Simulation summary

CdPb4STe4 (space group R-3m, rhombohedral), (0001) in-plane biaxial strain of +0.8%
functional: r2SCAN
lowest optical phonon at the zone centre (negative if imaginary): 16.02 cm⁻¹

IrV (space group Pmma, orthorhombic)
functional: PBEsol
lowest optical phonon at the zone centre (negative if imaginary): 75.11 cm⁻¹

GaIn2Ag3Te6 (space group C2, monoclinic)
functional: r2SCAN
lowest optical phonon at the zone centre (negative if imaginary): 30.03 cm⁻¹

Na2GeMoN4 (space group I-4, tetragonal)
functional: r2SCAN
lowest optical phonon at the zone centre (negative if imaginary): 128.7 cm⁻¹

Fe2BaC2 (space group I4/mmm, tetragonal), (001) in-plane biaxial strain of +3%
functional: MACE-MPA-0 (machine-learned potential)
lowest optical phonon at the zone centre (negative if imaginary): 51.23 cm⁻¹

ordered Cd0.25Zn0.75S0.25Se0.75 (space group Cm, monoclinic)
functional: r2SCAN
lowest optical phonon at the zone centre (negative if imaginary): 43.67 cm⁻¹

In3AlAs4 (space group P-43m)
functional: r2SCAN
lowest optical phonon at the zone centre (negative if imaginary): 54.28 cm⁻¹
mean lattice thermal conductivity at 300 K: 18.14 W/(m K)
mean lattice thermal conductivity at 300 K with a single isotope of each element: 18.16 W/(m K)

Hf3Se2 (space group I4/mmm), +1.5% uniaxial strain along [110], other dimensions held
functional: rVV10
lowest optical phonon at the zone centre (negative if imaginary): 67.24 cm⁻¹

ordered Sc0.4In0.2Al0.4N (space group C2/m, monoclinic)
functional: PET-OMat-S (machine-learned potential)
lowest optical phonon at the zone centre (negative if imaginary): 139.7 cm⁻¹

Zn2Ag2LaMg (space group P-3m1, trigonal)
functional: r2SCAN
lowest optical phonon at the zone centre (negative if imaginary): 53.12 cm⁻¹

CaMgLaGa (space group F-43m)
functional: PBEsol
lowest optical phonon at the zone centre (negative if imaginary): 103.4 cm⁻¹
electron-phonon coupling constant λ: 0.207
electrons' mean free path at 300 K: 10.46 nm

CuRhZrSc (space group F-43m, cubic), (001) in-plane biaxial strain of +0.75%
functional: HSE06
lowest optical phonon at the zone centre (negative if imaginary): 68.75 cm⁻¹

Cu2BaSiS3Se (space group P1, triclinic)
functional: PET-MAD-S 1.6 (machine-learned potential)
lowest optical phonon at the zone centre (negative if imaginary): 43.12 cm⁻¹

GaAg2BSSe3 (space group P1, triclinic)
functional: PBEsol
lowest optical phonon at the zone centre (negative if imaginary): 36.43 cm⁻¹

V3ZrC4 (space group Pm-3m, cubic)
functional: PBEsol
lowest optical phonon at the zone centre (negative if imaginary): 175.7 cm⁻¹

trinickel aluminide (space group I4/mmm, tetragonal)
functional: MACE-MPA-0 (machine-learned potential)
lowest optical phonon at the zone centre (negative if imaginary): 173.8 cm⁻¹

BeHg3Te4 (space group P-4m2)
functional: PBEsol+D3(BJ)
lowest optical phonon at the zone centre (negative if imaginary): 10.20 cm⁻¹

rhombohedral BiAlO3 (space group R3c), +2.4% biaxial strain in the (11-20) plane, other dimensions held
functional: r2SCAN
lowest optical phonon at the zone centre (negative if imaginary): 52.32 cm⁻¹
mean electronic relative permittivity: 5.171
long-wavelength refractive index (mean over directions): 2.274

ordered BaPdTe0.75Se0.25 (space group Imm2, orthorhombic)
functional: PET-OMat-S (machine-learned potential)
lowest optical phonon at the zone centre (negative if imaginary): 50.72 cm⁻¹

AgScSSe (space group Cm, monoclinic), (010) in-plane biaxial strain of -1%
functional: r2SCAN
lowest optical phonon at the zone centre (negative if imaginary): 52.92 cm⁻¹

Zn4BeS3Te2 (space group R3m, rhombohedral), (10-10) in-plane biaxial strain of -2%
functional: PBEsol
lowest optical phonon at the zone centre (negative if imaginary): 29.88 cm⁻¹

Mo4V (space group R-3m, rhombohedral)
functional: PBEsol
lowest optical phonon at the zone centre (negative if imaginary): 211.8 cm⁻¹
resistivity from phonons at 300 K (in the basal plane): 5.208 μΩ cm
resistivity from phonons at 300 K (along c): 5.311 μΩ cm
electron-phonon coupling constant λ: 0.277
electrons' mean free path at 300 K: 15.40 nm

Nb2WS2Se4 (space group P3m1, trigonal)
functional: rVV10
lowest optical phonon at the zone centre (negative if imaginary): 21.54 cm⁻¹

SnMoW (space group I4/mmm, tetragonal), under 4.5 GPa pressure
functional: HSE06
lowest optical phonon at the zone centre (negative if imaginary): 66.84 cm⁻¹